Calculated properties

bare Ru(0001), reaction Ru(tmm)(CO)3 → Ru(tmm)(CO)2* + CO* (Ru(tmm)(CO)3 = tricarbonyl(trimethylenemethane)ruthenium) at a full inhibitor layer of (dimethylamino)dimethyl(octyl)silane (bound by SiMe2(nOct)(NMe2) → SiC12H28N* + ½ H2; 1.9 per nm²), 1.57 nm² cell by r2SCAN+rVV10 => reacting Ru-C distance at the transition state (shorter of two) 2.70 Å, reacting Ru-C distance at the transition state (longer of two) 2.74 Å